First-principles data

crystal; space group; theory; cell volume per atom [Å³ per atom]
orthorhombic MgAg2SiSe4; Pmn2_1; r²SCAN; 25.1